Computed values

cadmium thiogallate (CdGa2S4), r2SCAN-optimized structure
functional: QSGW with the vertex
computed band gap: 3.8 eV
experiment: band gap = 3.44 eV (defect chalcopyrite, 298 K)

Zr5Ge3 [P63/mcm]
functional: PBE
net magnetic moment: 0.0 μB per atom